Relaxed structures from a DFT study of interstitial F at the coincidence interface of Si-terminated NiSi2(111) with O-terminated α-quartz SiO2(0001)

They can include metastable forms and reference structures, such as a clean host or a free molecule. Learned potentials proposed many of the starting structures, and made any amorphous part.

A slab (FNi37O48Si94), relaxed in r2SCAN with the first 33 atoms held:
180
Lattice="9.52 3.2978 0 -7.616 6.5957 0 0 0 39.83" pbc="T T F"
Si -4.753 6.442 14.971
Si -0.022 7.899 14.964
Si -1.244 3.285 15.147
Si 3.394 4.51 15.31
O 3.27 1.289 15.575
O 0.032 6.485 15.743
O -1.68 4.636 15.944
O 0.027 9.118 16.041
O -0.311 2.35 16.1
O 2.839 5.8 16.13
O -5.038 5.407 16.185
O 3.867 3.497 16.533
Si -0.934 5.776 16.896
Si 3.783 1.877 17.036
Si 0.15 2.378 17.685
Si 2.154 5.787 17.652
Si 0.15 8.963 17.681
Si -5.512 5.615 17.757
Si 5.957 5.669 17.897
Ni -1.815 7.686 18.267
Ni 2.075 1.288 18.502
Ni 4.016 4.518 18.508
Ni 0.282 4.607 18.478
Ni 7.779 4.514 18.612
Ni 2.062 7.893 18.561
Ni -3.65 4.499 18.675
Si 0.188 0.184 19.118
Si 5.871 3.309 19.104
Si 3.953 6.721 19.136
Si 2.116 3.443 19.202
Si -1.652 3.479 19.181
Si -3.659 6.703 19.183
Si 0.157 6.785 19.164
O 6.506 5.004 6.496
O -1.654 6.477 6.517
O 2.999 8.057 6.517
O 1.884 3.205 6.591
O 7.272 3.973 7.476
O 2.555 2.16 7.623
O 3.385 6.952 7.627
O -1.049 5.506 7.655
Si 6.283 5.107 8.093
Si -2.12 6.665 8.055
Si 2.555 8.285 8.056
Si 1.562 3.325 8.171
O -3.594 6.287 8.526
O 1.029 8.226 8.505
O 0.14 2.898 8.765
O 4.914 4.632 8.763
O -2.546 2.999 8.944
O -6.207 6.035 9.006
O -1.568 7.869 8.975
O 2.234 4.487 9.072
Si -4.748 6.306 9.647
Si -0.121 8.197 9.629
Si -1.13 3.18 9.721
Si 3.676 4.713 9.79
O -0.964 4.669 10.325
O 2.78 1.154 10.362
O 7.37 3.02 10.398
O 3.719 6.16 10.5
O -4.412 5.132 10.719
O 0.255 7.022 10.678
O -1.156 2.118 10.94
O 3.825 3.547 10.905
Si -0.33 5.702 11.398
Si 3.157 2.21 11.522
Si 4.381 7.225 11.519
Si 7.896 4.009 11.57
O 0.894 5.057 12.246
O 1.782 2.589 12.299
O 9.187 3.371 12.28
O -1.571 6.129 12.329
O 3.169 7.842 12.365
O 4.252 1.548 12.492
O 5.448 6.517 12.505
O 6.699 4.231 12.648
Si 1.129 3.765 13.206
Si 2.353 8.924 13.214
Si -2.46 7.068 13.274
Si 5.918 5.351 13.522
O -0.339 3.456 13.808
O 1.263 8.058 14.029
O -3.473 6.054 14.055
O -6.124 6.484 14.111
O -1.444 7.941 14.191
O 4.628 4.771 14.312
O 2.152 3.995 14.431
O -2.618 2.598 14.678
Si -1.746 7.786 20.619
Si 0.224 4.541 20.741
Si 4 4.476 20.739
Si 2.105 1.246 20.753
Si 7.815 4.533 20.819
Si 2.092 7.835 20.788
Si -3.572 4.547 20.858
Ni 5.905 3.385 21.522
Ni 4.01 6.692 21.533
Ni 0.202 0.144 21.585
Ni -1.67 3.43 21.606
Ni 2.103 3.436 21.612
Ni -3.619 6.735 21.6
Ni 0.173 6.744 21.563
Si 0.214 2.328 22.33
Si 4.001 2.324 22.296
Si -5.522 5.612 22.298
Si -1.699 5.64 22.314
Si 2.082 5.639 22.292
Si 5.922 5.605 22.278
Si 0.196 8.93 22.29
Si 5.895 3.42 23.841
Si 0.197 0.137 23.899
Si -1.69 3.435 23.903
Si 2.105 3.427 23.901
Si -3.608 6.703 23.89
Si 0.201 6.745 23.87
Si 3.999 6.714 23.864
Ni 4.005 2.302 24.617
Ni -5.516 5.597 24.649
Ni -1.68 5.633 24.65
Ni 2.091 5.643 24.644
Ni 5.904 5.622 24.61
Ni 0.185 8.95 24.623
Ni 0.204 2.334 24.67
Si 2.1 1.194 25.413
Si -3.594 4.517 25.402
Si 3.997 4.517 25.352
Si 7.79 4.554 25.424
Si -1.7 7.83 25.4
Si 2.083 7.832 25.413
Si 0.227 4.535 25.453
Si 3.985 2.249 26.939
Si 0.191 2.329 26.998
Si -1.633 5.638 26.979
Si 5.803 5.678 27.033
Si 0.166 8.968 26.961
Si -5.515 5.475 27.075
Si 2.195 5.683 27.067
Ni 3.996 4.373 27.591
Ni 2.075 1.181 27.7
Ni -3.472 4.57 27.669
Ni 7.782 4.572 27.714
Ni -1.698 7.835 27.702
Ni 1.979 7.886 27.688
Ni 0.246 4.521 27.765
Si -3.604 6.721 28.445
Si 0.168 0.129 28.501
Si 2.116 3.394 28.529
Si 5.897 3.438 28.479
Si 0.193 6.721 28.522
Si -1.671 3.437 28.559
Ni 3.998 6.697 28.557
Si 3.975 4.66 29.841
Si 2.114 1.226 30.043
Si -3.76 4.425 29.977
Si 2.211 7.735 30.042
Si 7.83 4.468 30.058
Si -1.727 7.842 30.061
Si 0.176 4.546 30.169
Ni 5.833 3.448 30.734
Ni -3.626 6.657 30.685
Ni 0.246 0.089 30.771
Ni 2.085 3.491 30.816
Ni 0.171 6.774 30.77
Ni -1.717 3.359 30.872
Ni 3.941 6.636 31.053
Si -1.727 5.667 31.522
Si 3.978 2.155 31.586
Si -5.492 5.606 31.627
Si 0.189 8.952 31.599
Si 5.936 5.651 31.683
Si 0.36 2.193 31.773
Si 1.967 5.66 31.832
Ni 4.026 4.436 32.176
Si -2.613 4.218 33.143
Si -1.55 2.197 33.178
Si 2.426 2.93 33.184
Si 6.34 3.603 33.162
F 1.426 5.88 33.342
Si 4.477 7.124 33.314

A slab (FNi37O48Si94), relaxed in r2SCAN with the first 33 atoms held:
180
Lattice="9.52 3.2978 0 -7.616 6.5957 0 0 0 39.83" pbc="T T F"
Si -4.753 6.442 14.971
Si -0.022 7.899 14.964
Si -1.244 3.285 15.147
Si 3.394 4.51 15.31
O 3.27 1.289 15.575
O 0.032 6.485 15.743
O -1.68 4.636 15.944
O 0.027 9.118 16.041
O -0.311 2.35 16.1
O 2.839 5.8 16.13
O -5.038 5.407 16.185
O 3.867 3.497 16.533
Si -0.934 5.776 16.896
Si 3.783 1.877 17.036
Si 0.15 2.378 17.685
Si 2.154 5.787 17.652
Si 0.15 8.963 17.681
Si -5.512 5.615 17.757
Si 5.957 5.669 17.897
Ni -1.815 7.686 18.267
Ni 2.075 1.288 18.502
Ni 4.016 4.518 18.508
Ni 0.282 4.607 18.478
Ni 7.779 4.514 18.612
Ni 2.062 7.893 18.561
Ni -3.65 4.499 18.675
Si 0.188 0.184 19.118
Si 5.871 3.309 19.104
Si 3.953 6.721 19.136
Si 2.116 3.443 19.202
Si -1.652 3.479 19.181
Si -3.659 6.703 19.183
Si 0.157 6.785 19.164
O 6.506 5.009 6.494
O -1.654 6.488 6.513
O 3.003 8.068 6.518
O 1.886 3.216 6.59
O 7.277 3.978 7.47
O 2.559 2.166 7.616
O -1.047 5.513 7.647
O 3.394 6.961 7.625
Si 6.289 5.109 8.092
Si -2.117 6.67 8.053
Si 2.561 8.291 8.058
Si 1.568 3.33 8.171
O -3.59 6.289 8.526
O 1.036 8.225 8.509
O 0.147 2.901 8.766
O 4.924 4.628 8.768
O -2.539 3.001 8.942
O -6.203 6.042 9.009
O -1.563 7.871 8.976
O 2.243 4.489 9.074
Si -4.744 6.314 9.648
Si -0.117 8.202 9.631
Si -1.125 3.186 9.72
Si 3.684 4.717 9.792
O -0.959 4.676 10.32
O 2.788 1.167 10.355
O 7.376 3.028 10.393
O 3.729 6.168 10.494
O -4.408 5.144 10.724
O 0.256 7.03 10.685
O -1.153 2.126 10.942
O 3.829 3.557 10.916
Si -0.328 5.706 11.4
Si 3.16 2.216 11.523
Si 4.382 7.235 11.518
Si 7.895 4.017 11.569
O 0.895 5.058 12.246
O 1.783 2.589 12.299
O 9.181 3.379 12.288
O -1.571 6.126 12.331
O 3.162 7.85 12.354
O 4.252 1.547 12.492
O 5.443 6.529 12.512
O 6.691 4.239 12.639
Si 1.13 3.765 13.206
Si 2.351 8.927 13.214
Si -2.46 7.067 13.274
Si 5.915 5.357 13.521
O -0.34 3.456 13.808
O 1.264 8.057 14.029
O -3.472 6.054 14.056
O -6.123 6.483 14.111
O -1.444 7.942 14.19
O 4.627 4.773 14.311
O 2.152 3.994 14.432
O -2.618 2.597 14.678
Si -1.748 7.786 20.621
Si 0.226 4.537 20.742
Si 4.001 4.474 20.738
Si 2.103 1.245 20.752
Si 7.813 4.532 20.819
Si 2.093 7.834 20.787
Si -3.571 4.548 20.857
Ni 5.904 3.385 21.527
Ni 4.013 6.691 21.526
Ni 0.2 0.144 21.585
Ni -1.668 3.428 21.605
Ni 2.108 3.433 21.614
Ni -3.623 6.737 21.6
Ni 0.172 6.741 21.557
Si 0.217 2.327 22.328
Si 4.002 2.321 22.305
Si -5.524 5.61 22.295
Si -1.702 5.639 22.306
Si 2.084 5.638 22.285
Si 5.922 5.606 22.277
Si 0.195 8.927 22.286
Si 5.894 3.419 23.848
Si 0.193 0.134 23.898
Si -1.689 3.432 23.903
Si 2.112 3.423 23.904
Si -3.616 6.701 23.89
Si 0.197 6.737 23.865
Si 4.002 6.711 23.857
Ni 4.011 2.295 24.635
Ni -5.526 5.588 24.643
Ni -1.691 5.628 24.635
Ni 2.094 5.643 24.628
Ni 5.906 5.626 24.612
Ni 0.182 8.939 24.615
Ni 0.212 2.334 24.666
Si 3.998 4.521 25.346
Si 2.101 1.181 25.413
Si -3.602 4.523 25.407
Si 0.222 4.543 25.439
Si 7.796 4.547 25.402
Si -1.696 7.815 25.413
Si 2.077 7.824 25.422
Si 3.989 2.236 26.962
Si 0.193 2.335 26.992
Si -1.648 5.635 26.972
Si 5.801 5.691 27.042
Si 0.158 8.957 26.953
Si -5.53 5.468 27.076
Si 2.191 5.685 27.053
Ni 3.993 4.382 27.584
Ni 2.073 1.155 27.693
Ni 0.24 4.546 27.736
Ni -3.494 4.589 27.678
Ni 7.788 4.57 27.675
Ni -1.686 7.814 27.72
Ni 1.958 7.872 27.702
Si 5.899 3.435 28.441
Si 0.157 0.122 28.498
Si 2.095 3.383 28.45
Si -1.679 3.453 28.532
Si -3.601 6.722 28.522
Si 0.184 6.71 28.611
Ni 4.001 6.703 28.568
Si 3.94 4.658 29.845
Si 2.095 1.194 30.04
Si -3.76 4.442 30.018
Si 7.827 4.456 30.013
Si 2.193 7.726 30.035
Si -1.723 7.818 30.076
Si 0.122 4.567 30.16
Ni 2.075 3.427 30.674
Ni 5.847 3.433 30.672
Ni -1.732 3.319 30.795
Ni -7.381 6.669 30.773
Ni -3.632 6.71 30.8
Ni 0.162 6.776 30.921
Ni 3.884 6.596 31.07
Si 3.913 2.236 31.51
Si -5.503 5.597 31.63
Si 5.919 5.625 31.582
Si 0.177 9.006 31.615
Si 0.28 2.243 31.689
Si 1.916 5.528 31.807
Ni 4.089 4.324 32.204
Si -1.711 6.356 32.214
Si -2.634 4.318 32.843
Si 2.006 3.532 33.138
Si 6.329 3.693 33.137
Si -1.584 2.32 33.157
Si 4.508 7.152 33.298
F -1.775 7.295 33.537

A slab (FNi37O48Si94), relaxed in r2SCAN with the first 33 atoms held:
180
Lattice="9.52 3.2978 0 -7.616 6.5957 0 0 0 39.83" pbc="T T F"
Si -4.753 6.442 14.971
Si -0.022 7.899 14.964
Si -1.244 3.285 15.147
Si 3.394 4.51 15.31
O 3.27 1.289 15.575
O 0.032 6.485 15.743
O -1.68 4.636 15.944
O 0.027 9.118 16.041
O -0.311 2.35 16.1
O 2.839 5.8 16.13
O -5.038 5.407 16.185
O 3.867 3.497 16.533
Si -0.934 5.776 16.896
Si 3.783 1.877 17.036
Si 0.15 2.378 17.685
Si 2.154 5.787 17.652
Si 0.15 8.963 17.681
Si -5.512 5.615 17.757
Si 5.957 5.669 17.897
Ni -1.815 7.686 18.267
Ni 2.075 1.288 18.502
Ni 4.016 4.518 18.508
Ni 0.282 4.607 18.478
Ni 7.779 4.514 18.612
Ni 2.062 7.893 18.561
Ni -3.65 4.499 18.675
Si 0.188 0.184 19.118
Si 5.871 3.309 19.104
Si 3.953 6.721 19.136
Si 2.116 3.443 19.202
Si -1.652 3.479 19.181
Si -3.659 6.703 19.183
Si 0.157 6.785 19.164
O 6.506 5.009 6.499
O -1.657 6.469 6.52
O 2.999 8.06 6.52
O 1.879 3.202 6.594
O 7.27 3.972 7.474
O 2.552 2.157 7.624
O 3.385 6.951 7.628
O -1.05 5.499 7.659
Si 6.282 5.103 8.097
Si -2.122 6.658 8.059
Si 2.554 8.283 8.059
Si 1.559 3.321 8.175
O -3.595 6.277 8.532
O 1.028 8.222 8.507
O 0.139 2.891 8.77
O 4.911 4.627 8.763
O -2.547 2.991 8.955
O -6.209 6.031 9.013
O -1.57 7.863 8.976
O 2.232 4.483 9.076
Si -0.124 8.194 9.63
Si -1.13 3.174 9.729
Si -4.75 6.303 9.653
Si 3.674 4.711 9.791
O -0.963 4.663 10.329
O 2.782 1.156 10.36
O 7.365 3.019 10.395
O 3.718 6.162 10.496
O -4.415 5.134 10.73
O 0.253 7.02 10.681
O -1.153 2.112 10.949
O 3.825 3.549 10.91
Si -0.329 5.699 11.401
Si 3.158 2.209 11.523
Si 4.388 7.216 11.523
Si 7.904 3.999 11.571
O 0.897 5.055 12.247
O 1.783 2.586 12.302
O 9.203 3.348 12.258
O -1.569 6.124 12.334
O 3.186 7.818 12.394
O 4.253 1.545 12.49
O 5.465 6.496 12.488
O 6.718 4.213 12.664
Si 1.13 3.762 13.207
Si 2.361 8.915 13.215
Si -2.459 7.066 13.275
Si 5.926 5.34 13.522
O -0.34 3.454 13.808
O 1.262 8.059 14.028
O -3.473 6.052 14.056
O -6.125 6.486 14.111
O -1.445 7.94 14.192
O 4.628 4.768 14.309
O 2.151 3.993 14.434
O -2.619 2.598 14.68
Si -1.745 7.788 20.622
Si 0.225 4.543 20.74
Si 4 4.474 20.737
Si 2.103 1.246 20.754
Si 7.817 4.535 20.818
Si 2.091 7.833 20.788
Si -3.576 4.548 20.857
Ni 5.909 3.39 21.524
Ni 4.009 6.685 21.529
Ni 0.202 0.143 21.59
Ni -1.672 3.434 21.596
Ni 2.104 3.437 21.613
Ni -3.62 6.736 21.6
Ni 0.172 6.744 21.569
Si 0.21 2.332 22.324
Si 4.005 2.326 22.295
Si -5.522 5.604 22.295
Si -1.701 5.638 22.321
Si 2.081 5.639 22.303
Si 5.924 5.611 22.282
Si 0.194 8.93 22.297
Si 5.897 3.429 23.844
Si 0.193 0.133 23.901
Si -1.694 3.441 23.894
Si 2.104 3.432 23.902
Si -3.61 6.701 23.891
Si 0.195 6.746 23.878
Si 3.995 6.702 23.862
Ni 4.013 2.308 24.613
Ni -5.517 5.576 24.641
Ni 5.91 5.634 24.618
Ni 0.178 8.952 24.635
Ni 0.195 2.342 24.656
Ni -1.688 5.63 24.66
Ni 2.082 5.642 24.661
Si 2.098 1.189 25.354
Si -3.596 4.522 25.438
Si 4.003 4.524 25.359
Si 7.792 4.558 25.43
Si -1.703 7.825 25.416
Si 2.076 7.832 25.432
Si 0.218 4.535 25.472
Si 3.985 2.259 26.932
Si 0.182 2.327 26.978
Si -1.637 5.631 26.992
Si 5.807 5.696 27.046
Si 0.145 8.971 26.97
Si -5.519 5.446 27.071
Si 2.185 5.696 27.092
Ni 2.067 1.142 27.596
Ni 4.006 4.4 27.599
Ni -3.47 4.58 27.728
Ni 7.783 4.58 27.726
Ni -1.708 7.825 27.722
Ni 1.951 7.9 27.716
Ni 0.235 4.505 27.797
Si 2.131 3.363 28.439
Si 0.162 0.147 28.522
Si 5.891 3.442 28.46
Si -3.626 6.739 28.492
Si -1.69 3.428 28.618
Si 0.178 6.704 28.56
Ni 3.987 6.728 28.581
Si 2.074 1.211 29.858
Si 3.95 4.687 29.906
Si -3.812 4.462 30.044
Si 2.169 7.778 30.043
Si 7.808 4.488 30.06
Si -1.74 7.849 30.076
Si 0.143 4.475 30.197
Ni 2.229 3.413 30.675
Ni 5.811 3.494 30.698
Ni 0.193 0.096 30.812
Ni -3.648 6.717 30.757
Ni 0.136 6.725 30.827
Ni -1.808 3.327 30.964
Ni 3.846 6.653 31.098
Si 4.08 2.329 31.634
Si -1.772 5.651 31.595
Si 0.152 8.931 31.601
Si 1.919 5.527 31.693
Si 5.753 5.581 31.68
Si -5.5 5.621 31.767
Ni 2.085 1.321 32.044
Si -0.073 2.078 32.099
Si 1.564 3.569 32.947
Si 6.141 3.318 33.087
Si -2.782 4.181 33.145
Si -1.979 2.043 33.435
Si 4.357 7.13 33.366
F 2.287 3.441 34.375

A slab (Ni37O48Si94), relaxed in r2SCAN with the first 33 atoms held:
179
Lattice="9.52 3.2978 0 -7.616 6.5957 0 0 0 39.83" pbc="T T F"
Si -4.753 6.442 14.971
Si -0.022 7.899 14.964
Si -1.244 3.285 15.147
Si 3.394 4.51 15.31
O 3.27 1.289 15.575
O 0.032 6.485 15.743
O -1.68 4.636 15.944
O 0.027 9.118 16.041
O -0.311 2.35 16.1
O 2.839 5.8 16.13
O -5.038 5.407 16.185
O 3.867 3.497 16.533
Si -0.934 5.776 16.896
Si 3.783 1.877 17.036
Si 0.15 2.378 17.685
Si 2.154 5.787 17.652
Si 0.15 8.963 17.681
Si -5.512 5.615 17.757
Si 5.957 5.669 17.897
Ni -1.815 7.686 18.267
Ni 2.075 1.288 18.502
Ni 4.016 4.518 18.508
Ni 0.282 4.607 18.478
Ni 7.779 4.514 18.612
Ni 2.062 7.893 18.561
Ni -3.65 4.499 18.675
Si 0.188 0.184 19.118
Si 5.871 3.309 19.104
Si 3.953 6.721 19.136
Si 2.116 3.443 19.202
Si -1.652 3.479 19.181
Si -3.659 6.703 19.183
Si 0.157 6.785 19.164
O 6.501 5.007 6.499
O -1.657 6.465 6.52
O 2.998 8.058 6.521
O 1.875 3.206 6.592
O 7.268 3.97 7.472
O 2.55 2.158 7.618
O 3.385 6.951 7.63
O -1.051 5.496 7.659
Si 6.281 5.101 8.097
Si -2.122 6.655 8.058
Si 2.554 8.283 8.061
Si 1.558 3.321 8.174
O -3.595 6.276 8.531
O 1.028 8.222 8.509
O 0.14 2.89 8.772
O 4.913 4.623 8.768
O -2.546 2.988 8.954
O -6.209 6.033 9.013
O -1.57 7.861 8.976
O 2.232 4.481 9.076
Si -0.124 8.192 9.631
Si -1.13 3.172 9.729
Si -4.75 6.305 9.652
Si 3.674 4.711 9.793
O -0.966 4.661 10.33
O 2.783 1.158 10.357
O 7.363 3.016 10.398
O 3.717 6.164 10.494
O -4.417 5.137 10.731
O 0.253 7.017 10.68
O -1.154 2.11 10.949
O 3.823 3.552 10.916
Si -0.329 5.696 11.401
Si 3.158 2.208 11.523
Si 4.388 7.216 11.523
Si 7.903 3.996 11.572
O 0.899 5.05 12.243
O 1.784 2.58 12.305
O 9.204 3.346 12.257
O -1.565 6.121 12.339
O 3.187 7.816 12.396
O 4.257 1.542 12.486
O 5.466 6.494 12.485
O 6.719 4.211 12.666
Si 1.131 3.76 13.207
Si 2.361 8.914 13.215
Si -2.458 7.064 13.275
Si 5.926 5.34 13.522
O -0.339 3.454 13.808
O 1.261 8.059 14.027
O -3.474 6.052 14.055
O -6.125 6.486 14.112
O -1.446 7.94 14.194
O 4.628 4.769 14.309
O 2.151 3.993 14.434
O -2.619 2.599 14.681
Si -1.744 7.789 20.621
Si 0.226 4.542 20.743
Si 4 4.474 20.737
Si 2.102 1.248 20.752
Si 7.815 4.538 20.818
Si 2.093 7.834 20.788
Si -3.574 4.553 20.857
Ni 5.91 3.39 21.523
Ni 4.012 6.687 21.527
Ni 0.2 0.145 21.582
Ni -1.673 3.437 21.603
Ni 2.106 3.436 21.617
Ni -3.621 6.743 21.595
Ni 0.176 6.745 21.569
Si 0.21 2.332 22.322
Si 4.008 2.329 22.299
Si -5.522 5.608 22.284
Si -1.702 5.645 22.314
Si 2.085 5.639 22.299
Si 5.923 5.608 22.284
Si 0.196 8.932 22.295
Si 5.902 3.428 23.846
Si 0.192 0.134 23.893
Si -1.696 3.444 23.901
Si 2.111 3.426 23.907
Si -3.612 6.708 23.884
Si 0.202 6.743 23.878
Si 3.999 6.701 23.859
Ni 4.024 2.31 24.625
Ni -5.52 5.58 24.62
Ni -1.693 5.643 24.648
Ni 5.908 5.629 24.623
Ni 0.184 8.95 24.631
Ni 0.194 2.34 24.653
Ni 2.094 5.636 24.655
Si 2.103 1.189 25.342
Si -3.601 4.525 25.415
Si 0.214 4.542 25.447
Si 4.006 4.522 25.382
Si 7.791 4.554 25.431
Si -1.692 7.83 25.429
Si 2.082 7.828 25.417
Si 4.007 2.255 26.947
Si 0.184 2.332 26.975
Si -5.519 5.453 27.049
Si -1.643 5.649 26.982
Si 0.158 8.972 26.971
Si 2.2 5.685 27.084
Si 5.804 5.688 27.055
Ni 2.079 1.145 27.582
Ni 4.011 4.385 27.637
Ni -3.482 4.586 27.69
Ni 7.788 4.576 27.727
Ni 1.969 7.885 27.691
Ni 0.225 4.531 27.753
Ni -1.681 7.834 27.75
Si 2.107 3.36 28.404
Si 0.179 0.13 28.489
Si 5.905 3.446 28.516
Si -3.606 6.737 28.472
Si -1.696 3.446 28.573
Si 0.204 6.718 28.581
Ni 3.992 6.716 28.58
Si 2.11 1.186 29.852
Si -3.794 4.472 30.015
Si 3.928 4.635 29.96
Si 2.234 7.751 30.024
Si 0.123 4.525 30.14
Si 7.84 4.48 30.068
Si -1.673 7.857 30.126
Ni 2.03 3.38 30.615
Ni -3.598 6.742 30.718
Ni 5.843 3.488 30.787
Ni -7.371 6.662 30.752
Ni -1.798 3.374 30.898
Ni 0.228 6.723 30.869
Ni 3.924 6.633 31.095
Si 4.002 2.422 31.593
Si -1.73 5.692 31.566
Si 0.219 8.957 31.623
Si 0.188 2.262 31.698
Si 2.031 5.455 31.715
Si -5.441 5.588 31.76
Si 5.838 5.589 31.769
Ni 2.144 1.236 32.067
Si 2.205 3.413 33.068
Si -2.68 4.254 33.137
Si -1.594 2.249 33.232
Si 6.423 3.552 33.212
Si 4.47 7.08 33.38
